{"compound": "silicon dangling bond back-bonded to three carbon atoms near the interface of Al₂O₃ with the (0001) face of 4H-SiC", "system": "0.8 Å into the 4H-SiC from interface 1, the Si face, (0001), of 4H-SiC against Al2O3, total charge +1, reaction: Si-H + H in a bond of the channel → bare Si + H2", "method": "r²SCAN", "remark": "one path at one site in one model; an end point may not be fully relaxed; the same calculation in HSE06 missed its lab check", "energy of the initial state relative to the neutral dangling bond alone, H2 in the gas and a hole at the valence edge of 4H-SiC [eV]": -0.85}
{"compound": "bare W(110)", "system": "reaction Hf(NMe2)4 → Hf(NMe2)3* + NMe2* (Hf(NMe2)4 = tetrakis(dimethylamido)hafnium) at a full inhibitor layer of bis(dimethylamino)dimethylsilane (bound by SiMe2(NMe2)2 → SiC4H12N* + C2H6N*; 1.3 per nm²), 1.48 nm² cell", "method": "r²SCAN+rVV10", "remark": "an unconfirmed saddle; the inhibitors move aside, over an unknown barrier", "TS bond length of the reacting Hf–N pair [Å]": 2.63, "TS bond length of the reacting N–W pair [Å]": 2.38}
{"compound": "HN(CH₃)₂(ads) on HfSi(210) (Si-term., b < c < a)", "method": "rev-vdW-DF2", "remark": "this method missed its lab check", "energy of adsorption (negative = exothermic) [eV]": -1.54, "formation energy relative to CH₄(g), NH₃(g) and H₂(g) [eV]": 0.35}
{"compound": "Si(100)-(2×1):H with one H bonded to each Si of every dimer", "system": "band of the antisymmetric Si-Cl stretch of Cl bonded to Si (one mode per cell) at the reacting site after the step Si-H* + Si(nPr)Cl3 → Si-Si(nPr)Cl2* + HCl, cell area 1.2 nm²", "method": "r²SCAN+rVV10", "remark": "the product may have lower forms", "mean length of the bonds involved in the stretch [Å]": 2.069, "Cartesian spring constant between the bonded atoms along the internuclear axis [eV/Å²]": 13.0}
{"compound": "polar o-phase (Pca21) Hf₀.₅Zr₀.₅O₂ (011) film with 10 layers of metal ions and vacuum on both sides", "system": "polarization along the c axis, alternating Hf/Zr layers, bare surfaces", "method": "r²SCAN+rVV10", "remark": "not checked against measurements; it may have no barrier to the lower form; only metastable", "⟨q_Bader⟩ of cations in cation layer 7 (numbered from the surface that P points to) [e]": 2.67, "⟨q_Bader⟩ of cations in cation layer 8 (numbered from the surface that P points to) [e]": 2.67, "⟨q_Bader⟩ of cations in cation layer 9 (numbered from the surface that P points to) [e]": 2.65, "⟨q_Bader⟩ of cations in cation layer 10 (numbered from the surface that P points to) [e]": 2.61}
{"compound": "a-InGaZnO (In:Ga:Zn = 4:2:3)", "system": "In atom (bonded to 6 O; 2.83 Å from the defect) at interstitial H (charge +1; as a hydroxyl; nearest metals Ga at 2.4 Å, In at 2.7 Å, Ga at 2.8 Å, In at 2.8 Å and In at 2.8 Å)", "method": "r²SCAN", "remark": "not checked against measurements; a learned potential made the glass; without the cell's charged background, about 0.2 eV higher per unit of positive charge; with the core hole its sign may differ", "initial-state In 1s core-level shift (CLS) from the mean In binding energy in the defect-free film [eV]": -0.03, "In 1s binding energy shift in the initial-state approximation, relative to the same atom without the defect [eV]": 0.12}
{"compound": "R-type WS₂ homobilayer with AbA AbA stacking", "system": "out-of-plane pressure of 0.5 GPa, stacking labeled bottom to top, anions in uppercase", "method": "optB86b-vdW", "remark": "not checked against measurements; sensitive to the choice of valence shells", "energy (enthalpy) difference with respect to the AbA BcB configuration [meV per unit cell]": 81.48, "vertical distance between the nearest atomic planes of adjacent layers [Å]": 3.576}
{"compound": "model native oxide of W: a-WO₃, 4.1 OH nm⁻²", "system": "reaction MoO2Cl2 → MoO2Cl* + Cl*, 1.46 nm² supercell, gas pressure 10 Pa", "method": "transition-state theory on rev-vdW-DF2//r²SCAN+rVV10", "remark": "this method missed its lab check on sticking probabilities; one patch of a glass that a learned potential made; the product can fall back, so it assumes a further step that takes 1 s; the saddle may be that of another motion; with estimated vibrations", "common logarithm of the net per-site reaction rate in s⁻¹ at 150 °C, competition from other reactions ignored": -9.1, "common logarithm of the net per-site reaction rate in s⁻¹ at 250 °C, competition from other reactions ignored": -10.0, "common logarithm of the net per-site reaction rate in s⁻¹ at 350 °C, competition from other reactions ignored": -10.6, "common logarithm of the net per-site reaction rate in s⁻¹ at 450 °C, competition from other reactions ignored": -11.1}
{"compound": "atomic F adsorbed on bare InP(110)", "system": "coverage 0.68 per nm²", "method": "r²SCAN+rVV10", "length of the shortest adsorbate-to-surface F-In bond [Å]": 1.98}
{"compound": "hydrogenated amorphous silicon carbonitride (SiCN:H) with 39% H (modelled as Si36N22C28H54)", "system": "reaction Si-H + HF → Si-F + H2 of one molecule with one Si-H bond, at one 1.5 Å bond picked for a low product, with the attacked Si bonded to 1 H, 2 N and 1 C, and the leaving H to 1 Si, in the product", "method": "r²SCAN+rVV10", "remark": "the glass is a bond-switching model", "interatomic distance from the attacked Si center to the F of the reacting molecule [Å]": 1.64}
{"compound": "a free-standing (10-10) film of 8 cation layers cut from α (corundum, R-3c) Al2O3", "system": "indexed on a 4.8 × 4.8 × 13.0 Å cell, 2×1 cell, bare, doped with 1 Y for Al per 123 Å² cell, dopants in the outermost cation layer", "method": "LDA on r²SCAN+rVV10 geometries", "remark": "the same calculation in r2SCAN+rVV10 missed its lab check", "Y seg. energy vs. mid-slab position (favourable when negative) [eV per Y]": -1.835}
{"compound": "the gas-phase dissociative ionization e⁻ + ReO2H → Re(O)H⁺ + O + 2 e⁻", "method": "ωB97M-V//ωB97X-D3(BJ)", "remark": "not checked against measurements; a ground state's spin is unsure", "thermochemical threshold at 0 K [eV]": 15.21}
{"compound": "InGaZnO₄ (space group R3m) doped with 1.4×10²¹ cm⁻³ Ge on 11.1% of the Zn sites", "system": "crystalline, Ga and Zn in distinct layers, ordered neutral dopants, lattice constants fixed at pristine r2SCAN values, SOC neglected", "method": "LAK on r²SCAN geometries", "remark": "not checked against measurements", "band velocity at EF normalised to the undoped value after correction for band folding by the dopant array": 1.04, "Fermi-surface spectral weight of the unfolded band [%]": 93, "proportion of the band's wavefunction weight on Ge sites at E = EF [%]": 2.8, "projection of the pristine host band onto the atom the dopant replaces, at the Fermi surface [%]": 1.2}
{"compound": "low-density amorphous SiO₂", "system": "one NH3 molecule, site of lowest insertion energy in one supercell, nearest atom of the unperturbed glass 2.45 Å from its center, tightest contact N–Si 2.00 Å", "method": "r²SCAN+rVV10", "remark": "not checked against measurements; the glass is a bond-switching model", "dissolution energy (referenced to the free gas, negative if favorable) [eV]": -1.00, "zero-point energy correction to the solution energy [eV]": 0.16}
{"compound": "Langmuir–Hinshelwood step HCOOH* + O* → HCOO* + OH* on the (0001) surface of Ru precovered with 11.8 O per nm²", "system": "surface cell area 1.02 nm²", "method": "harmonic transition-state theory on rev-vdW-DF2", "remark": "this method missed its lab check on clean surfaces' barriers", "log10 of the forward rate constant in site⁻¹ s⁻¹ at 200 °C and unit coverages": 6.4, "log10 of the forward rate constant in site⁻¹ s⁻¹ at 300 °C and unit coverages": 7.4, "log10 of the forward rate constant in site⁻¹ s⁻¹ at 400 °C and unit coverages": 8.1, "common logarithm of the rate constant of the back reaction in s⁻¹ per site, at 300 °C and unit coverages": 7.5}
{"compound": "InGaZnO₄ in a low-density amorphous state at 5.53 g/cm³", "system": "Ga atom (bonded to 4 O; 3.88 Å from the defect) at an O vacancy holding two H (charge 0; as two H on metals; the missing O was bonded to 3 In and 1 Ga; nearest metals Ga at 1.9 Å, In at 2.3 Å, In at 2.4 Å, In at 2.8 Å and In at 3.6 Å)", "method": "LAK on r²SCAN geometries", "remark": "such values missed their lab check; a learned potential made the glass; includes a lasting rearrangement of the glass", "⁷¹Ga quadrupole coupling constant (C_Q) [MHz]": 21.1}